First-principles data

When VW5N6 [P-6m2, hexagonal] is calculated with rMS-RPBEl, the DOS within ~0.4 eV of EF is 0.484 states/eV per atom.

We ran DFT-PBEsol on the point defect V(Zr)^0 (13-fold site) in Zr6PdBi2 [P31m, trigonal] (supercell size: 27 atoms) and found that its DOS within ~0.4 eV of EF is 0.919 states/eV per atom.